Computed values

At the r2SCAN level, K$_2$PbHgF$_8$ in P2/m shows a volume of 17.3 Å³ per atom.